Simulation summary

Formula & Case & Method & Remark & Result \\
\hline
reaction RhCp(CO)* → Rh(Cp)* + CO* on Rh(100) & - & rev-vdW-DF2 & this method missed its lab check; a ligand is bound by another atom than usual; an adsorbate's ring lies on the surface, and has nearly left its metal & E_a from the adsorbed reactant 0.08 eV \\
NH3* → NH2* + H* on Ir(211) precovered with 1.6 hfac nm⁻² & 1.82 nm² cell, hfac: hexafluoroacetylacetonate & r²SCAN+rVV10//rev-vdW-DF2 & the same calculation in rev-vdW-DF2 missed its lab check on clean surfaces' barriers & E_a from the adsorbed reactant 1.15 eV; reverse activation barrier from the separately adsorbed products 1.54 eV \\
CH3CH2I* → CH2CH2I* + H* on Ru(0001) already carrying 11.8 × 10¹⁴ F adatoms/cm² & in-plane cell area 1.02 nm² & optB88-vdW//rev-vdW-DF2 & the same calculation in rev-vdW-DF2 missed its lab check on clean surfaces' barriers; the barrier may be far too high, as the path may not begin at the reactant's lowest pose & E_a from the adsorbed reactant 1.94 eV; reverse activation barrier from the separately adsorbed products 0.12 eV; E_TS − E(gas-phase reactant) 0.49 eV \\